When Au_Zn in B4 zinc oxide (spin magnetic moments of 1 and 0 μB in charge states +2 and +1, respectively) is calculated with DD-r2SCAN, the (+1/+2) CTL above the VBM is 0.49 eV and the (+1/+2) CTL below the CBM is 2.86 eV. We ran r2SCAN on an excess Au atom dissolved in fluorosilicate glass (SiOF) at 7% F (energetically preferred site of each cell, arithmetic mean over cells) (remark: not checked against measurements; the glass is a bond-switching model; inside a band) and found that its (+1/+2) CTL above the VBM is -0.88 eV. We ran r2SCAN+rVV10 with HSE06 band edges on Ni_Al in ordered AlSb0.75As0.25 in P-43m (chemically ordered alloy) (remark: not converged with the cell's size; spin-orbit coupling matters here, and is left out; less sure for a partly filled d or f shell; a charge may not be stable; this method missed its lab check) and found that its (0/+1) CTL above the VBM is 0.00 eV and its (0/+1) CTL below the CBM is 1.42 eV. We ran r2SCAN on C_O in A-type lanthanum oxide (total magnetization (μB): 1 for q = +3, 2 for q = +2, metastable minimum for q = +3) (remark: one charge is never the lowest (negative U); this method missed its lab check) and found that its (+2/+3) CTL above the VBM is 1.27 eV and its (+2/+3) CTL below the CBM is 2.96 eV. When Cr_Sn in rutile tin dioxide in P4_2/mnm (energetically preferred configuration in each charge state) is calculated with DD-r2SCAN (remark: not checked against measurements), the (−1/0) CTL above the VBM is 1.98 eV, the pressure coefficient of the energy separation from the VBM up to the (0/-1) level is 28 meV/GPa and the d(EC − ET)/dp, 0/-1 level is 26 meV/GPa. When Os on Ge's site in rutile GeO2 in P42/mnm (in its lowest form at each charge) is calculated with DD-r2SCAN (remark: the spin is unsure; not checked against measurements), the (+1/+2) CTL above the VBM is 0.96 eV, the pressure coefficient of the energy separation from the VBM up to the (+2/+1) level is 4 meV/GPa and the d(EC − ET)/dp, +2/+1 level is 49 meV/GPa. When a nearest-neighbor La_Zr–Cl_O pair in m-zirconia (energetically preferred configuration in each charge state) is calculated with HSE06 (remark: not checked against measurements), the (−1/0) CTL above the VBM is 4.94 eV, the pressure coefficient of the energy separation from the VBM up to the (0/-1) level is 10 meV/GPa and the d(EC − ET)/dp, 0/-1 level is -14 meV/GPa. When Ni_Si in sinoite (disilicon dinitride oxide) (spin magnetic moments of 4 and 3 μB in charge states 0 and -1, respectively) is calculated with HSE06 (remark: the spin is unsure), the (−1/0) CTL above the VBM is 1.09 eV and the (−1/0) CTL below the CBM is 5.51 eV. We ran DD-r2SCAN on a nearest-neighbor V_O–Hf_Al pair in theta-alumina (energetically preferred configuration in each charge state) (remark: not checked against measurements) and found that its (−1/0) CTL above the VBM is 7.02 eV, its pressure coefficient of the energy separation from the VBM up to the (0/-1) level is 10 meV/GPa and its d(EC − ET)/dp, 0/-1 level is 35 meV/GPa. When a nearest-neighbor S_O–P_Si pair in α-quartz silica (energetically preferred configuration in each charge state) is calculated with DD-r2SCAN (remark: not checked against measurements), the (−1/+1) CTL above the VBM is 7.51 eV, the pressure coefficient of the energy separation from the VBM up to the (+1/-1) level is 93 meV/GPa and the d(EC − ET)/dp, +1/-1 level is 36 meV/GPa. We ran HSE06 on Si_Te in ZnTe (zinc telluride) in F-43m (remark: spin-orbit coupling matters here, and is left out; a charge may not be stable) and found that its (0/+1) CTL above the VBM is 0.11 eV and its (0/+1) CTL below the CBM is 2.22 eV. We ran HSE06 on W_Ga in zinc-blende gallium arsenide (energetically preferred configuration in each charge state) (remark: the spin is unsure; one charge would lose its carrier to a band) and found that its (−1/0) CTL above the VBM is 1.33 eV, its pressure coefficient of the energy separation from the VBM up to the (0/-1) level is -3 meV/GPa and its d(EC − ET)/dp, 0/-1 level is 120 meV/GPa. When Pb on Nb's site in ferroelectric LiNbO3 in R3c is calculated with r2SCAN with HSE06 band edges (remark: spin-orbit coupling matters here, and is left out; the host's gap is unsure; the carriers probably lie mostly on the host's atoms; this method missed its lab check), the (−1/+1) CTL above the VBM is 1.26 eV and the (−1/+1) CTL below the CBM is 3.77 eV. We ran HSE06 on Na_Zn in ordered Mg0.25Zn0.75Se in P-43m (chemically ordered alloy) (remark: a lower state may be missing; a charge may not be stable; the host's gap may be too narrow; not checked against measurements) and found that its (0/+1) CTL above the VBM is 0.03 eV, its (0/+1) CTL below the CBM is 2.61 eV, its (−1/0) CTL above the VBM is 0.20 eV and its (−1/0) CTL below the CBM is 2.44 eV. When an extra Al atom in amorphous GeSe2 (mean over cells' lowest sites) is calculated with DD-PBE0 on r2SCAN geometries (remark: not checked against measurements; a learned potential made the glass; the guest binds to a flaw of the glass in some cells; a charge between them is left out, as it didn't stay on the guest; inside a band), the (+1/+3) CTL above the VBM is -0.04 eV. We ran HSE06 on Sn_S in ordered GeSe0.75S0.25 in P-1 (chemically ordered alloy) (remark: a charge may not be stable) and found that its (+2/+4) CTL above the VBM is 0.23 eV and its (+2/+4) CTL below the CBM is 1.24 eV.